{"compound": "trigonal Cd2Mn2SeTe3", "space_group": "P3m1, no. 156", "method": "PET-OMat-S (machine-learned potential)", "remark": "not the ground state", "elastic constant C44 [GPa]": 10.66, "Poisson's ratio (Hill average)": 0.347, "longitudinal speed of sound in a polycrystal [km/s]": 3.277, "transverse speed of sound in a polycrystal [km/s]": 1.585, "elastic Debye temperature [K]": 166.5}
{"compound": "3R-WS2", "space_group": "R3m, no. 160", "system": "uniaxial strain ε = -0.8% along [1-100]", "method": "DD-RSH-CAM", "calculated smallest direct gap [eV]": 2.544, "experiment": "unstrained WS2 (3R, R3m): smallest direct gap = 2.06 eV (77 K, A exciton transition energy, exciton binding not added)"}